First-principles data

[PBEsol on HSE06 geometries] monoclinic hafnium dioxide, Ba substitutional on Hf neighboring a N substitutional on O (Ba_Hf–N_O), charge +2, spin 1/2, on the O site with 3 Hf at a mean 2.08 Å, about C1 symmetry, nucleus: O with 1 N at 1.34 Å, 2 Hf at 2.11 to 2.53 Å and 1 Ba at 2.46 Å, 1.34 Å from the atom with the most spin: ¹⁷O isotropic hyperfine coupling constant = -5.40 MHz, ¹⁷O anisotropic HFCC A_aniso (A∥ = A_iso + 2A_aniso) = -25.7 MHz, ¹⁷O quadrupole coupling constant = -11.7 MHz, N↑ − N↓ in the atom's Voronoi cell = 0.147 electrons